Calculated properties

r²SCAN+rVV10 run on initially bare α-MoO3(010), after replacing 1.5 O per nm² by S, periodic surface cell, 1.29 nm² in area (remark: the slab may be too thin) finished: change in vacuum level on surface modification, aligned to the potential in the slab interior = -0.35 eV
DFT (r2SCAN) run on AlAs [#216], uniaxial tension along [111] superimposed on a constant hydrostatic pressure of 8 GPa, other stress components relaxed, stress and strain relative to the hydrostatic state finished: strain enthalpy at 15% tensile strain = 212.1 meV atom⁻¹, strain enthalpy at 17.5% tensile strain = 280.3 meV atom⁻¹, strain enthalpy at 20% tensile strain = 353.3 meV atom⁻¹, strain enthalpy at 22.5% tensile strain = 428.4 meV atom⁻¹, strain enthalpy at 25% tensile strain = 503.2 meV atom⁻¹
r²SCAN molecular dynamics run on single-layer MoS2 in which S has been replaced by Cl at a density of 2.9 per square nanometre, recoil ejection of Mo from the surface, kick along the outward normal to the Mo atom, which has 4 Mo-S and 2 Mo-Cl bonds to the surface and lies 1.90 Å below the highest atom, 1.40 nm² cell at 0 K, one trajectory after a recoil of 12.14 eV, the departing fragment being the kicked atoms with any ligands that hung on them, less any that have broken away finished: height gained by the departing fragment at t = 10.57 fs = 0.50 Å, height gained by the departing fragment at t = 24.7 fs = 1.03 Å, height gained by the departing fragment at t = 45.03 fs = 1.54 Å, height gained by the departing fragment at t = 69.27 fs = 2.05 Å, height gained by the departing fragment at t = 94.61 fs = 2.58 Å, height gained by the departing fragment at t = 115.48 fs = 3.02 Å
G0W0@ωB97X-D3(BJ)//ωB97X-D3(BJ) run on gaseous PCl2(OtBu), name: (tert-butoxy)dichlorophosphine finished: binding energy of occupied level 1, counted from the highest, with levels of like energy grouped = 9.9 eV, binding energy of occupied level 2, counted from the highest, with levels of like energy grouped = 11.1 eV, binding energy of occupied level 3, counted from the highest, with levels of like energy grouped = 11.4 eV, binding energy of occupied level 4, counted from the highest, with levels of like energy grouped = 11.6 eV, binding energy of occupied level 5, counted from the highest, with levels of like energy grouped = 12.1 eV, binding energy of occupied level 6, counted from the highest, with levels of like energy grouped = 12.6 eV
RPBE//rev-vdW-DF2 run on the reaction SiH3N(CH3)2* → N(CH3)2* + SiH3* on Co/Si-terminated CoSi(100) precovered with 3.4 N(CH3)2 per nm², 1.17 nm² cell (remark: the barrier may be too high, as the path starts above the reactants' lowest state) finished: TS energy vs. gas-phase reactant = 2.34 eV, ETS(covered) − ETS(clean), both relative to the gas phase = 2.10 eV
DD-PBE0 on HSE06 geometries run on diamond cubic Si [Fd-3m], interstitial Be, charge +1, spin 1/2, about D3d symmetry, nucleus: Be with 6 Si at 2.29 to 2.30 Å, part of the defect and with the most spin finished: A_iso(⁹Be) = -12.9 MHz, axial hyperfine constant (A∥ − a_iso)/2 of the ⁹Be nucleus = -3.62 MHz, e²qQ/h (⁹Be) = 0.33 MHz, site spin magnetisation (Voronoi-cell integration) = 0.324 electrons
harmonic transition-state theory on rev-vdW-DF2 run on decomposition of surface-bound Al(C2H5)2Cl to surface-bound Al(C2H5)Cl and C2H5 on aluminum-terminated NiAl(100) (remark: this method missed its lab check on barriers) finished: log10 of the forward rate constant in s⁻¹ at 200 °C = 11.0, log10 of the forward rate constant in s⁻¹ at 300 °C = 11.3, log10 of the forward rate constant in s⁻¹ at 400 °C = 11.5, log10(k_rev/s⁻¹) at 300 °C, per site at unit coverages = 6.0, log10 of the fraction of gas-phase collisions with the surface that lead to reaction at 300 °C = 0.0
HSE06-D3//r²SCAN+rVV10 run on acetylacetone (enol) adsorbed on hydroxylated monoclinic ZrO2(-111), with 2.3 terminal OH, 2.3 bridging OH and 2.3 H2O per nm², molecularly adsorbed at 0.75 per nm² (remark: not checked against measurements; at best metastable, as a reacted form is lower in r2SCAN+rVV10) finished: binding energy to the surface (negative if bound) = -1.24 eV
r²SCAN+rVV10 run on clean (0001) surface of cobalt, band of the symmetric Co-N stretch of NH bonded to C and two Co (mixed with the motion of the slab's own bonds; one mode per cell) at the reacting site after the step aniline → NHPh* + H* (aniline dissociates at a bond to H), computational cell 0.8 nm² in area (remark: such values missed their lab check in r2SCAN+rVV10; the product may have lower forms) finished: harmonic vibrational wavenumber ν̃ = 357 cm^-1, harmonic wavenumber ν̃ of the deuterated analogue (D instead of H) = 349 cm^-1
HSE06 (relaxed in HSE06) run on F_O in low-density a-InGaZnO4 (4.75 g/cm³), O site, pre-defect nearest-neighbor distances 1.84 Å (Ga), 2.02 Å (Ga), 2.25 Å (In), 2.35 Å (Zn) (remark: a learned potential made the glass; not checked against measurements; one site in one model) finished: Fermi level, counted upwards from the conduction band minimum, at which the ion takes two electrons and parts into a neutral O vacancy and a distant ion (charge +1) = 0.43 eV
DFT (r2SCAN) run on antipolar Pbca phase of HfO2 with K substituted on 6.25% of the cation sites and 4.69% of the O sites vacant for charge compensation, stress-free, Hf30K2O61 SQS supercell, one configuration (remark: not checked against measurements; the polar phase is strongly distorted) finished: ΔE vs. Pca2_1 = -29.3 meV per formula unit
DFT (PBEsol) run on hydroxylated monoclinic HfO2(-111) with terminal and bridging OH densities of 2.3 and 2.3 nm⁻² respectively, band of the bend of OH bonded to two Hf (the 3rd highest in wavenumber of 3 such; one mode per cell) at the reacting site after the step O-H* + HfBr4 → O-HfBr3* + HBr, computational cell 1.3 nm² in area (remark: not checked against measurements; the product may have lower forms) finished: out-of-plane IR intensity per cell = 67 km/mol
HSE06 + transition-state theory with r²SCAN prefactors run on interstitial H in amorphous In-W-O with an In/W atomic ratio of 5/1, model 2 (165 atoms/cell) (remark: a learned potential made the glass; the activation energy is too high, to judge by measurements on In-Ga-Zn oxides) finished: activation energy Ea for diffusion of the defect with charge +1 between 100 and 400 °C = 1.66 eV, log10 of the diffusion prefactor in cm²/s (charge +1, 100 to 400 °C) = -1.0
DFT (r2SCAN) run on non-crystalline Ga-Zn oxide of metal composition Ga:Zn = 1:2, O atom (bonded to 1 Ga and 3 Zn; 3.94 Å from the defect) at interstitial H (charge +1; as a hydroxyl; nearest metals Zn at 2.5 Å, Ga at 2.5 Å, Zn at 2.6 Å, Zn at 2.9 Å and Zn at 3.1 Å) (remark: not checked against measurements; a learned potential made the glass; without the cell's charged background, about 0.2 eV higher per unit of positive charge; with the core hole its sign may differ) finished: initial-state contribution to the O 1s binding energy shift from the average over O atoms in the defect-free film = 0.48 eV, O 1s BE shift (initial state only, same atom, defective minus pristine) = 0.27 eV
hybrid DFT (HSE06) run on rock-salt MgO, complex formed by an oxygen vacancy and oxygen-site nitrogen, charge 0, spin 1/2, about C2v symmetry, nucleus: N with 6 Mg at 2.04 to 2.09 Å, part of the defect, 4.74 Å from the atom with the most spin finished: p contribution to the site's PAW-sphere spin magnetisation = 0.037 electrons
RPBE//rev-vdW-DF2 run on Si2Cl6/Si-covered δ-Ni2Si(100) (b < a < c, Ni-terminated, 13.4 Si/nm²), slab area 1.05 × 10⁻¹⁴ cm² per cell (remark: the same calculation in rev-vdW-DF2 missed its lab check on clean surfaces) finished: ΔE_ads (negative for stable adsorption) = 0.43 eV
ωB97M-V/C-PCM//B3LYP-D4 run on ClO⁻-mediated Si–H bond oxidation of the Si model cluster Si(SiH3)2F–H in water, 1 M etchant, +3 explicit H2O, multi-step oxidation (remark: this method missed its lab check) finished: Gibbs free energy of association of the separated reactants into the reactant complex at 25 °C = 21.1 kJ mol⁻¹, free energy ΔG of the reaction intermediate referenced to infinitely separated reactants (adduct, 25 °C) = -6.4 kJ mol⁻¹, ΔG of TS2 relative to the separated reactants (H–O formation, Si–H and O–Cl cleavage, 25 °C) = 51.0 kJ mol⁻¹, Gibbs free energy change from the separated reactants to the product complex at 25 °C = -405.7 kJ mol⁻¹
LAK ΔSCF on r²SCAN geometries run on non-crystalline Ga-Zn oxide of metal composition Ga:Zn = 5:1, metal with a share of the trapped electrons at interstitial H (charge -1; with two electrons trapped on metals) (remark: not checked against measurements; a learned potential made the glass; some sites may ionize in a larger cell; most sites include a lasting rearrangement of the glass) finished: 1σ of the Zn 2p CLS (N = 9 sites with Zn as that atom) = 0.44 eV
transition-state theory on r²SCAN+rVV10 run on GeO2 (amorphous), reaction Ge-O + HCl → Ge-Cl + H-O of one molecule with one Ge-O bond, attack on Ge bonded to 4 O, cleaving one typical 1.74 Å bond to O that bridges 2 Ge at 126° (remark: not checked against measurements; a learned potential made the glass; the highest of 2 saddles; rough, as the saddle's unstable mode wasn't resolved; the attacked bond doesn't fully break; no tunnelling or back reaction) finished: log10 of the pre-exponential factor in s⁻¹ at 900 °C, including the zero-point contribution = 11.8
HSE06-D3(BJ)//r²SCAN+rVV10 run on α-cristobalite SiO2(101) slab with 4.9 single Si–OH groups per square nanometer of surface, reaction O-Zr(C5H5)(NMe2)2* + H2 → O-ZrH(C5H5)(NMe2)* + HNMe2 (co-reactant's ligand exchange; following O-H* + ZrCp(NMe2)3 → O-Zr(C5H5)(NMe2)2* + HNMe2; the grafted Zr is bonded to one O of the surface), simulation box cross-sectional area: 1.63 nm2 (remark: not checked against measurements) finished: adsorption energy E_ads of the reactant (negative = exothermic) = -0.10 eV, E(separated products) − E(separated reactants) at the best site found = 0.83 eV
r²SCAN+rVV10//rev-vdW-DF2 run on the reaction SiH2I2* → SiHI2* + H* on Si-terminated MnP-type RhSi(011) (axes b < a < c) precovered with 12.6 Si per nm², 1.58 nm² cell (remark: not checked against measurements; the search may have missed a lower arrangement of the layer) finished: ΔEr (each adsorbed species calculated separately) = -0.98 eV
r²SCAN with half a core hole run on amorphous multicomponent oxide with In, Ga and Zn cations in a mole ratio of 1:1:2, O atom (neighbours Zn at 1.83 Å (which has 3 O), Ga at 1.86 Å (4 O), Ga at 1.91 Å (4 O); 3.4 Å from the defect) at an O vacancy (charge +2; the missing O was bonded to 2 In and 2 Zn; nearest metals Zn at 1.8 Å, In at 2.3 Å, In at 2.3 Å, Zn at 2.8 Å and Ga at 3.3 Å), broadening width 1 eV, energies corrected to reproduce the experimental peak in ZnO (remark: not checked against measurements; a learned potential made the glass) finished: O K-edge σ_abs at peak 1 of 2 = 1.17 Mb, oxygen K-edge photoabsorption cross section at peak 2 of 2 = 1.42 Mb
BEEF-vdW on rescaled rev-vdW-DF2 geometries run on surface-bound atomic boron on niobium (110), lowest-energy site at a coverage of 1.6 B/nm² (remark: the same calculation in rev-vdW-DF2 missed its lab check on pure metals) finished: reaction energy ΔE of BH3(g) → B(ads) + 3/2 H2(g) (ΔE < 0 exothermic) = -0.69 eV
hybrid DFT (HSE06) run on hexagonal GaN, complex formed by gallium-site lithium and nitrogen-site arsenic, charge +1, spin 1/2, about C1 symmetry, nucleus: Ga with 4 N at 1.93 to 1.97 Å and 1 Li at 2.58 Å, 4.12 Å from the atom with the most spin (remark: a lower, rearranged state exists; the isotropic part lacks core polarization) finished: smallest-magnitude principal value of the ⁶⁹Ga hyperfine tensor = -19.9 MHz, ⁶⁹Ga A-tensor eigenvalue of intermediate magnitude = -24.9 MHz, ⁶⁹Ga principal hyperfine coupling constant (largest in magnitude) = -26.0 MHz